Crystal  Space group  Case  Theory  E_m(V_Li) along the lowest-barrier path [eV]
monoclinic Li7Si2O6(AsO4)  Cm, No. 8  ion: Li, by: vacancy, directions: 1  r2SCAN (on a learned potential's structures, which DFT didn't relax again where its forces were small, with any size correction from that potential's own relaxations)  0.78